Task: estimate the transition-state theory with Eckart tunneling on ωB97M-V//ωB97X-D3(BJ) result for the gas-phase oxidative addition Ir(C2H4)(acac) + CH3OH → IrH(C2H4)(CH3O)(acac) (acac: acetylacetonate) (remark: this method missed its lab check on rates; overstated, as the saddle lies below the reactants; may be far slower at low pressure).
Answer: log10 of the reaction efficiency k/k_coll at 100 °C in the high-pressure limit -0.1, log10 of the reaction efficiency k/k_coll at 200 °C in the high-pressure limit -0.9, log10 of the reaction efficiency k/k_coll at 300 °C in the high-pressure limit -1.7 and log10 of the reaction efficiency k/k_coll at 400 °C in the high-pressure limit -2.2

Q: What does ωB97X-D3(BJ) give for the transition state of the gas-phase protolysis Pt(MeCp)(CH3)3 + CH3CH2OH → Pt(CH3CH2O)(CH3)3 + MeCpH (singlet path; MeCpH: 1-methylcyclopentadiene)?
A: The magnitude of the imaginary vibrational frequency is 579 1/cm and the q_Hirshfeld (first reactant fragment) is 0.18 e.

Task: estimate the ωB97M-V/SMD//B3LYP-D4 with no outer waters result for aqueous [Pt(C3H2O4)(OH)(H2O)]⁻ (square planar, singlet, ligand bound by 2 carboxyl O; ligand, in any protonation state: malonate).
Answer: highest occupied molecular orbital (HOMO) energy -8.590 eV, lowest unoccupied molecular orbital (LUMO) energy (state may be diffuse) 0.713 eV, ΔE_solv (continuum model) -305.3 kJ/mol and total dipole moment (COM origin) 11.93 D

Q: What does HSE give for H_{i}–Si_{N} in beta-Si3N4 (N site with 3 Si ligands, mean bond length 1.74 Å, net spin moment 1 μB when the charge is -1 and 0 μB when it is -2, metastable geometry at charge -2) (remark: one charge is never the lowest (negative U); the pair isn't bound at some charges; such barriers missed their lab check, and real ones can be far lower)?
A: The height of the crossing point above the initial-state minimum in the configuration coordinate diagram, electron capture at q = -1 is 0.03 eV, the E_b (Marcus), electron capture, q = -1 is 0.02 eV and the Marcus-theory energy barrier to hole capture, initial charge -2 is 2.49 eV.

Q: What does r²SCAN give for iridium grain-boundary diffusion along the CSL Σ5 (210)[001] symmetric tilt boundary in face-centred cubic rhodium (remark: this method missed its lab check)?
A: The energy of substitutional Ir relative to the lowest-energy Ir configuration there is 0.00 eV, the energy of the Ir_Rh–V_Rh pair relative to the most stable Ir state there is 1.17 eV and the ΔE of the Ir interstitial or interstitialcy vs. the most stable Ir configuration there is 1.20 eV.

Q: What does LAK on r²SCAN geometries give for a Ga atom (with a share of the trapped electrons; neighbours O at 1.94, 1.95, 1.99 and 2.14 Å; nearest metal Ga at 2.44 Å; 1.71 Å from the defect) at an O vacancy with one H 3.0 Å away (charge -1; as H on metal; the missing O was bonded to 3 Ga; the metals nearest to the vacant site are Ga at 1.4 Å, Ga at 1.7 Å, Ga at 2.2 Å, Ga at 3.5 Å and Ga at 3.5 Å) in a-InGaO (In:Ga = 1:5) (remark: such values missed their lab check; a learned potential made the glass; metals trap two of the electrons, and in HSE06 such forms are almost never as stable as charge +1; includes a lasting rearrangement of the glass)?
A: The NQCC C_Q for Ga-71 is -24.0 MHz and the η_Q is 0.79.

Q: What does LAK on r²SCAN geometries give for an O atom (bonded to 2 In and 2 Zn; to 2 In and 1 Zn without the defect; 3.53 Å from the defect) at interstitial H (charge +1; as a hydroxyl; nearest metals Zn at 2.3 Å, Zn at 2.5 Å, In at 2.7 Å, In at 2.7 Å and In at 2.7 Å) in a-InZnO (In:Zn = 1:2) (remark: such values missed their lab check; a learned potential made the glass)?
A: The ¹⁷O NMR quadrupolar coupling parameter C_Q is -2.43 MHz.

Q: What does r²SCAN molecular dynamics give for one impact of a neutral 5 eV F atom on Si(100)-(2×1) with Cl-saturated dimers (1 Cl on each dimer Si) (straight down the normal, aimed 1.91 Å off the Si atom sitting 1.2 Å below the top and 0.14 Å off the Si atom sitting 2.5 Å below the top, slab at 0 K, depth measured downward from the host's highest atom, negative above) (remark: the total energy wasn't well conserved; one trajectory, not a mean)?
A: The projectile KE after 50.4 fs is 7.29 eV, the projectile KE after 57.8 fs is 6.74 eV, the projectile KE after 68.1 fs is 0.78 eV, the projectile KE after 137.7 fs is 0.21 eV, the projectile KE after 179.2 fs is 0.03 eV and the projectile KE after 262.7 fs is 0.04 eV.

Q: What does transition-state theory on RPBE//r²SCAN+rVV10 give for the etch step (*Ge)SiHCl2 → *GeH + SiCl2(g) (SiCl2 leaving) on (111)-oriented germanium in which every top surface atom carries one H atom (simulation box with 1.25 nm² in-plane area) (remark: r2SCAN+rVV10 missed its lab check on barriers)?
A: The log10 of the barrier-crossing rate constant in s⁻¹ at 25 °C is -18.3, the log10 of the barrier-crossing rate constant in s⁻¹ at 250 °C is -4.8 and the log10 of the barrier-crossing rate constant in s⁻¹ at 600 °C is 2.4.

Task: estimate the r²SCAN result for H_{i}–C_{O} in corundum (Al2O3) (μ_tot(q = 0) = 1 μB, μ_tot(q = -1) = 0 μB) (remark: such values missed their lab check).
Answer: relaxation energy in charge state 0, from the equilibrium geometry of charge state -1 1.42 eV, Huang–Rhys factor in charge state 0, starting from the geometry of charge state -1 19, ħΩ (charge 0, 0/-1 configuration coordinate) 68 meV, relaxation energy in charge state -1, from the equilibrium geometry of charge state 0 1.60 eV, Huang–Rhys factor in charge state -1, starting from the geometry of charge state 0 20 and ħΩ (charge -1, 0/-1 configuration coordinate) 72 meV

Task: estimate the r²SCAN result for an O atom (bonded to 3 Ga; to 4 Ga without the defect; 2.25 Å from the defect) at an O vacancy (charge +2; the missing O was bonded to 3 Ga; nearest metals Ga at 2.0 Å, Ga at 2.1 Å, Ga at 2.7 Å, Ga at 2.7 Å and Zn at 3.2 Å) in a-GaZnO (Ga:Zn = 5:1) (remark: not checked against measurements; a learned potential made the glass; without the cell's charged background, about 0.2 eV higher per unit of positive charge; with the core hole its sign may differ).
Answer: initial-state O 1s core-level binding energy shift relative to the O average in the defect-free film 0.69 eV and defect-induced initial-state shift in the O 1s binding energy of the same atom 0.40 eV

Q: What does LAK on r²SCAN geometries give for an O atom (bonded to 2 In and 2 Zn; to 2 In and 1 Zn without the defect; 3.39 Å from the defect) at an O vacancy with one H 3.3 Å away (charge -1; as H on metal; the missing O was bonded to 3 In and 1 Zn; the metals nearest to the vacant site are In at 1.8 Å, In at 1.9 Å, In at 2.0 Å, In at 3.4 Å and In at 3.5 Å) in a-InZnO (In:Zn = 2:1) (remark: such values missed their lab check; a learned potential made the glass; metals trap two of the electrons, and in HSE06 such forms are almost never as stable as charge +1)?
A: The ¹⁷O NMR quadrupolar coupling parameter C_Q is 2.65 MHz.

Task: estimate the GGA-PBEsol result for non-polar orthorhombic (Pbcn) Hf0.5Zr0.5O2 with Y on 6.25% of the cation sites and Ta on 6.25% of the cation sites (clamped to the polar phase's (001) plane at -2% biaxial strain, in its own lowest orientation, one quasi-random Hf14Zr14Y2Ta2O64 cell) (remark: not checked against measurements).
Answer: ΔE vs. polar Pca21 film 44.3 meV per formula unit

Q: What does r²SCAN+rVV10 give for a surface Hf atom (bonded to 4 O and 2 F, and to N of the adsorbate; 1.0 Å below the adsorbate-free surface's top heavy atom) beside intact adsorbed pyridine on surface-fluorinated monoclinic HfO2(001) bearing 7.6 bridging fluorine atoms per square nanometer (0.95 nm⁻² coverage) (remark: one of several forms of this termination; the surface is metastable, as it has a lower form)?
A: The shortest Hf–O bond length is 1.94 Å, the largest bond length d(Hf–O) is 2.27 Å, the shortest Hf–F bond length is 2.10 Å, the largest bond length d(Hf–F) is 2.16 Å and the substrate–adsorbate bond distance d(Hf–N) is 2.36 Å.

Q: What does r²SCAN on r²SCAN+rVV10 geometries give for a C atom (bonded to 2 F and C, and to O of the surface) of intact adsorbed hexafluorobutadiene on hydroxylated monoclinic ZrO2(-111), with 4.5 bridging OH per nm² (coverage 0.75 per nm²)?
A: The Bader effective charge of carbon in the ground state is 1.67 e, the Bader charge on C in the core-hole state, including the charge of the hole is 0.63 e and the adsorbate's uptake of Bader electrons in response to core ionisation (overstates the charge transfer) is 0.81.

Task: estimate the rev-vdW-DF2 result for the reaction Ir(cod)(Cp)* → Ir(cyclo[CCH2CH2CHCHCH2CH2CH])(Cp)* + H* on Ir(111) precovered with 5.6 NH per nm² (1.61 nm² cell, cod: 1,5-cyclooctadiene) (remark: this method missed its lab check on clean surfaces' barriers; the layer has a lower arrangement that the search missed; the layer rearranges into a higher form than its reference, and a lower one may exist; the search may have missed a lower arrangement of the layer).
Answer: transition-state energy relative to the adsorbed reactant 1.36 eV and apparent activation barrier, referenced to the gas-phase reactant 0.33 eV

Task: estimate the HSE result for a Cd_{In} center in bixbyite In2O3 (Ia-3) (6-fold O-coordinated In site, mean distance 2.19 Å, total magnetic moment 1 μB for q = 0 and 0 μB for q = -1) (remark: such values missed their lab check).
Answer: relaxation energy in charge state 0, from the equilibrium geometry of charge state -1 0.55 eV, Huang–Rhys factor in charge state 0, starting from the geometry of charge state -1 12, ħΩ (charge 0, 0/-1 configuration coordinate) 36 meV, relaxation energy in charge state -1, from the equilibrium geometry of charge state 0 0.63 eV, Huang–Rhys factor in charge state -1, starting from the geometry of charge state 0 14 and ħΩ (charge -1, 0/-1 configuration coordinate) 38 meV

Q: What does r²SCAN give for an O atom (bonded to 1 In and 2 Ga; 3.73 Å from the defect) at an O vacancy (charge 0; the missing O was bonded to 1 In, 1 Ga and 1 Zn; nearest metals In at 1.8 Å, Ga at 2.0 Å, Zn at 2.2 Å, In at 3.3 Å and In at 3.5 Å) in amorphous In-Ga-Zn-O (In:Ga:Zn = 2:3:1) (remark: not checked against measurements; a learned potential made the glass; includes a lasting rearrangement of the glass; with the core hole its sign may differ)?
A: The initial-state O 1s core-level binding energy shift relative to the O average in the defect-free film is 0.14 eV and the defect-induced initial-state shift in the O 1s binding energy of the same atom is 0.13 eV.

Task: estimate the LAK on r²SCAN geometries result for an O atom (bonded to 2 In and 1 Ga at 1.79 to 2.30 Å) in a-InGaO (In:Ga = 1:2) (quenched, defect-free, sample ID 5) (remark: such values missed their lab check; a learned potential made the glass).
Answer: ¹⁷O NMR quadrupolar coupling parameter C_Q 5.48 MHz

Q: What does HSE06 on r²SCAN+rVV10 geometries give for the polar Pca2₁ phase of ZrO2 with 3.12 cat.% Mg and 6.25 cat.% Ta (zero stress, one Zr29Ta2MgO64 special quasirandom structure (SQS)) (remark: not checked against measurements)?
A: The calculated energy gap (counting any defect levels) is 5.22 eV.

Q: What does r²SCAN give for an O atom (bonded to 2 In and 1 Ga; to 3 In and 1 Ga without the defect; 3.55 Å from the defect) at interstitial H (charge +1; as a hydroxyl; nearest metals Ga at 2.4 Å, In at 2.6 Å, In at 2.8 Å, In at 2.9 Å and Zn at 3.2 Å) in amorphous In-Ga-Zn oxide (In:Ga:Zn = 10:1:1) (remark: not checked against measurements; a learned potential made the glass; includes a lasting rearrangement of the glass; without the cell's charged background, about 0.2 eV higher per unit of positive charge; with the core hole its sign may differ)?
A: The initial-state O 1s core-level binding energy shift relative to the O average in the defect-free film is -0.18 eV and the defect-induced initial-state shift in the O 1s binding energy of the same atom is -0.12 eV.

Q: What does r²SCAN+rVV10 give for monoclinic P21/c HfO2 co-doped with La (3.12%) and P (3.12%) on the cation sublattice (zero stress, one Hf30LaPO64 special quasirandom structure (SQS)) (remark: not checked against measurements)?
A: The VRH bulk modulus is 195 GPa and the arithmetic mean of the Voigt and Reuss shear moduli is 85 GPa.

Task: estimate the RPBE//rev-vdW-DF2 result for CO dissociation (CO* → C* + O*) on Ru(0001) with atomic fluorine preadsorbed at 11.8 nm⁻² (slab area 1.02 × 10⁻¹⁴ cm² per cell) (remark: the barrier may be far too high, as the path may not begin at the reactant's lowest pose).
Answer: transition-state energy relative to the adsorbed reactant 4.07 eV, E_a,rev (from separately adsorbed products) 1.67 eV, apparent activation barrier, referenced to the gas-phase reactant 3.19 eV and difference in gas-referenced transition-state energy between the covered and clean surfaces (covered − clean) 2.42 eV

Task: estimate the r²SCAN with HSE06 band edges result for a Bi_{Y} center in YAl3N4 (Cm) (chemically ordered alloy, growth conditions giving the lowest formation energy, Δμ(Bi) = 0 eV, Δμ(Y) = -2.89 eV with respect to elemental Bi and Y) (remark: the host itself is unstable; the chemical potentials are unsure; not checked against measurements).
Answer: defect formation energy of the +2 charge state for E_F at the valence band edge -0.88 eV, defect formation energy of the +1 charge state for E_F at the valence band edge 0.73 eV, defect formation energy of the 0 charge state for E_F at the valence band edge 3.03 eV, defect formation energy of the -1 charge state for E_F at the valence band edge 6.72 eV and defect formation energy at mid-gap 2.58 eV

Q: What does PBEsol on r²SCAN geometries give for a Cr_{V} center in VN (P-6m2) (remark: not checked against measurements)?
A: The heat of solution of chromium (references: bulk Cr and bulk V) is 0.98 eV.

Q: What does r²SCAN give for an N dangling bond (backed by two Si) with S in place of the N near the interface of Si2N2O on Si(001) (z = 3.2 Å into amorphous Si2N2O, with z = 0 at interface 2) (remark: one site in one model; shallow levels aren't counted)?
A: The thermodynamically stable charge state across the entire band gap of Si is 0.00 e.

Task: estimate the r²SCAN result for lanthanum-doped ZrO2 in the polar Pca2_1 phase, La on 6.25% of cation sites with compensating V_O on 1.56% of O sites (polar-phase (001) in-plane lattice, ε_∥ = -2%, this phase in its lowest-energy epitaxial orientation, single quasirandom Zr30La2O63 supercell) (remark: not checked against measurements).
Answer: calculated energy gap (counting any defect levels) 3.95 eV

Q: What does optB88-vdW//rev-vdW-DF2 give for the reaction Ni(EtCp)2(g) + SiH3CH3(g) → NiSi(s) + 2 cyclo[C(CHCH3)CHCHCHCH](g) + 1/2 C2H4(g) + 3 H2(g) (remark: this method missed its lab check, putting depositions too far uphill)?
A: The ΔE_rxn (electronic) is 1.26 eV, the ΔG at 200 °C with each gas at 1 bar is -1.33 eV, the ΔG at 300 °C with each gas at 1 bar is -1.77 eV and the ΔG at 400 °C with each gas at 1 bar is -2.22 eV.

Task: estimate the r²SCAN+rVV10 on rescaled r²SCAN geometries result for B trapped at a vacancy in W (Pm-3n) (the lowest of the inequivalent W sites) (remark: not checked against measurements).
Answer: log₁₀(N_vac/N_host) for a trapped B fraction of 0.5 at T = 100 °C -44.9, log₁₀(N_vac/N_host) for a trapped B fraction of 0.5 at T = 400 °C -25.0 and log₁₀(N_vac/N_host) for a trapped B fraction of 0.5 at T = 800 °C -15.7

Task: estimate the DD-r²SCAN result for a Ru_{i} center in 4H-SiC (P63mc) (net spin moment: 1 μB for charge +1, 0 μB for charge 0, metastable defect configuration for charge 0) (remark: one charge is never the lowest (negative U); a lower electronic state was found; such values missed their lab check).
Answer: relaxation energy in charge state +1, from the equilibrium geometry of charge state 0 0.85 eV, Huang–Rhys factor in charge state +1, starting from the geometry of charge state 0 32, ħΩ (charge +1, +1/0 configuration coordinate) 24 meV, relaxation energy in charge state 0, from the equilibrium geometry of charge state +1 0.59 eV, Huang–Rhys factor in charge state 0, starting from the geometry of charge state +1 21 and ħΩ (charge 0, +1/0 configuration coordinate) 25 meV

Task: estimate the RPBE result for a Si dangling bond (backed by two Si and one O) near the interface of HfO2 on Si(001) (0.6 Å into the Si from interface 2, the lower (001) face of Si against HfO2, total charge 0, reaction: Si• + H2O → Si-OH + H) (remark: one path at one site in one model; the released atom ends up bonded, not free; the start was held apart, and is no minimum; the path dips below its start; not checked against measurements).
Answer: total-energy change from initial to final state -0.57 eV

Q: What does r²SCAN give for Cl migration by the interstitial mechanism in TiSi2 (Cmcm) (on the way Cl takes a site of Si and pushes that atom out, at the highest saddle for diffusion within the (010) plane, Cl next to 4 Si and 1 Ti, host Si displaced off the lattice sites)?
A: The closest Cl-Si contact is 2.11 Å, the closest Cl-Ti contact is 2.24 Å, the Cl–vacancy distance (vacancy on the nearest ideal Si site) is 1.07 Å and the Cl jump distance is 2.23 Å.